Computed values

Compound, Space group, Case, Theory, Remark, Formation energy [eV]
Ca2LiNSe, "P4/mmm, no. 123", "neutral Li on the Ca site (Li_Ca), 40-atom supercell, referenced to the pure elements", HSE06, doubtful: it includes the strain energy of another functional's geometry, 2.43
Ta3W2N5, Amm2, "neutral N vacancy (site 3 of 5), 50-atom cell, from the pure elements", PET-OMat-S (machine-learned potential), -, 2.53
Br2CsIn, "C2/c, no. 15", "neutral Br-site vacancy (V_Br), 32-atom supercell, referenced to the pure elements", r2SCAN, -, 3.35
C2Hf4N3Zr, "I4mm, no. 107", "neutral Zr-site vacancy (V_Zr), 50-atom supercell, referenced to the pure elements", SG4, doubtful: it includes the strain energy of another functional's geometry, 7.22
Ga5InSc6, "Immm, no. 71", "neutral Sc on the Ga site (Sc_Ga) (site 1 of 3), 24-atom supercell, referenced to the pure elements", PBEsol, -, 0.99
BaIrZr, "P4/nmm, no. 129", "neutral Ba-site vacancy (V_Ba), 24-atom supercell, referenced to the pure elements", HSE06, doubtful: it includes the strain energy of another functional's geometry, 1.39
ordered In0.25Ga0.125Al0.625N, "Cm, no. 8", "neutral N-site vacancy (V_N) (site 7 of 8), 32-atom supercell, referenced to the pure elements", HSE06, doubtful: it includes the strain energy of another functional's geometry, 4.32
Ca2ZnSn, P4/mmm, "neutral Ca-on-Sn antisite, 32-atom cell, from the pure elements", HSE06, doubtful: it includes the strain energy of another functional's geometry, 1.75
Pd2ZnZr3, "P4mm, no. 99", "neutral Pd-site vacancy (V_Pd) (14-fold site), 24-atom supercell, referenced to the pure elements", r²SCAN+SOC, -, 2.15
NaBe4As3, R-3m, "neutral As vacancy (4-fold site), 32-atom cell, from the pure elements", HSE06, doubtful: it includes the strain energy of another functional's geometry, 3.58
AlIn5Sb6, "P-4m2, no. 115", "neutral Sb-site vacancy (V_Sb) (site 3 of 3), 24-atom supercell, referenced to the pure elements", HSE06, doubtful: it includes the strain energy of another functional's geometry, 2.90
Ag2MgSe4Ti, "I-4, no. 82", "neutral Ti on the Mg site (Ti_Mg), 32-atom supercell, referenced to the pure elements", r²SCAN+rVV10, -, 1.09
As3GeNi4Y2, "P-4m2, no. 115", "neutral Ni-site vacancy (V_Ni) (site 1 of 3), 30-atom supercell, referenced to the pure elements", PET-OMat-S (machine-learned potential), -, 0.68
AlFe8Ti3, "P3m1, no. 156", "neutral Fe-site vacancy (V_Fe) (site 1 of 4), 36-atom supercell, referenced to the pure elements", SevenNet-0 (machine-learned potential), -, 1.62
MgCd2Zn4Te7, R3m, "neutral Mg-on-Zn antisite (site 4 of 4), 42-atom cell, from the pure elements", SevenNet-0 (machine-learned potential), -, -0.86
Fe5Pt3, "Cmmm, no. 65", "neutral Fe on the Pt site (Fe_Pt) (next to 8 Fe and 4 Pt), 32-atom simulation cell, Pt-rich chemical potentials", OFR2, doubtful: it includes the strain energy of another functional's geometry, 1.05